Au3Sn3Bi2Sb in P1 by r2SCAN -> density of states within about 0.4 eV of the Fermi energy 0.439 states/eV per atom, mixing enthalpy with respect to R3 AuSnSb and R3 AuSnBi -1.819 meV per atom
tetragonal Ga4Nb2Ti in No. 139, Hf-on-Ti substitution (Hf(Ti)), site fraction 1/4 by HSE12 -> density of states within about 0.4 eV of the Fermi energy 0.227 states/eV per atom
Sc4In2AlN7 in Cm, neutral Sc vacancy (site 1 of 4), 42-atom cell by HISS (remark: doubtful) -> cell spin magnetic moment 3 μ_B
NbMo3S7Se in Cm, neutral Mo vacancy (next to 5 S and 1 Se), 24-atom cell by rVV10 (remark: doubtful: the cell, or its vacuum, may be too small for this result) -> density of states within about 0.4 eV of the Fermi energy 0.468 states/eV per atom
monoclinic Ni6Fe5Cr in No. 12, neutral Cr-on-Fe antisite (Cr(Fe)) (next to 1 Cr, 3 Fe and 8 Ni), 24 atoms/cell by r2SCAN (remark: doubtful) -> density of states within about 0.4 eV of the Fermi energy 0.714 states/eV per atom, DOS spin polarization near E_F -20.89 %, cell spin magnetic moment 36.02 μ_B, largest local spin magnetic moment μ_spin 3.050 μ_B
trigonal ZnPd2Mg6(11-20) surface in No. 164, 6.9 Å thin film by HISS -> E_vac − E_F 3.90 eV
tetragonal Ag6GeSO8 in No. 141 by PBEsol+D3(BJ) (remark: doubtful: it includes the strain energy of another functional's geometry) -> enthalpy of formation -0.72 eV atom⁻¹
cubic Co3Cr in No. 221 by r2SCAN (remark: doubtful: the cells may be in different spin or electronic states, so their differences needn't come from the stated change) -> net magnetization 1.16 μB/atom
monoclinic AuO(110) surface in No. 14, 7.8 Å thin film by r2SCAN -> average nearest-neighbor distance 2.010 Å, film thickness (nucleus to nucleus) 6.128 Å, smallest interatomic separation 1.955 Å
tetragonal InAlZnSiN4 in No. 82 by SG4 -> mixing enthalpy with respect to I-42m ZnAl2SiN4 and I-42m ZnIn2SiN4 -4.863 meV per atom
chalcopyrite AlAgS2, Mo-on-Al substitution (Mo(Al)), site fraction 1/10 by HSE06 -> unit-cell edge length a 5.737 Å, c-axis length 10.47 Å, mean dopant–neighbour distance over the 4 closest atoms 2.330 Å, ΔV/V (per-atom volumes) 0.622 %
Sn3P4 in R-3m, (11-20) surface, 8.2 Å film by HISS -> calculated lowest direct band-gap energy E_dir 0.457 eV
tetragonal Ga10PdSr2(101) surface in No. 139, 8.6 Å thin film by r²SCAN+rVV10 -> density of states within about 0.2 eV of the Fermi energy 0.391 states/eV per atom
monoclinic Si5Ge2CSn2 in No. 8 by rSCAN (remark: doubtful: it includes the strain energy of another functional's geometry) -> enthalpy of formation 0.19 eV atom⁻¹
orthorhombic PtCuNb16 in No. 65 by r2SCAN -> volume 17.5 A^3/atom
TaWMo5 in I4mm, Hf substituting for Mo (site 1 of 5), 1 in 25 by r2SCAN -> substitution energy 0.80 eV